DFT results

[PBEsol ΔSCF on r2SCAN+rVV10 geometries] pristine TiN(100), surface Ti atom (bonded to 5 N, and to C of the adsorbate; 0.1 Å above the adsorbate-free surface's top heavy atom) beside the adsorbed product of the step AlMe3 → AlMe2* + Me*, coverage 0.86 per nm² (remark: its lab check passed, but had no case like this; the program warned about the relaxation's electronic state; the product may have lower forms): Ti 2p3/2 binding energy shift relative to the substrate peak = 0.24 eV
[r2SCAN ΔSCF on r2SCAN+rVV10 geometries] hydroxylated anatase TiO2(001) surface (4.7 terminal OH/nm²), surface Ti atom (bonded to 5 O, and to Cl of the adsorbate; 1.6 Å below the adsorbate-free surface's top heavy atom) beside intact adsorbed MoO2Cl2, coverage 0.78 per nm² (remark: its lab check passed, but had no case like this; the real surface's full reconstruction is left out; less sure for a transition metal in a compound): Ti 2p3/2 binding energy shift relative to the substrate peak = -0.06 eV, ΔBE_initial(Ti 2p3/2) vs. substrate peak = -0.16 eV, final-state (screening) contribution to the Ti 2p3/2 binding energy shift from the substrate line = 0.10 eV
[r2SCAN ΔSCF on r2SCAN+rVV10 geometries] clean (001)-oriented C54 TiSi2 surface, surface Ti atom (bonded to 10 Si, and to C of the adsorbate; 2.1 Å below the adsorbate-free surface's top heavy atom) beside reacted CF (split into C (on Si and Ti) and F (on Ti)), coverage 0.64 per nm² (remark: its lab check passed, but had no case like this; the thin slab distorts; the surface is metastable, as it has a lower form; other products may be lower): Ti 2p3/2 binding energy shift relative to the substrate peak = 0.35 eV, ΔBE_initial(Ti 2p3/2) vs. substrate peak = 0.46 eV, final-state (screening) contribution to the Ti 2p3/2 binding energy shift from the substrate line = -0.11 eV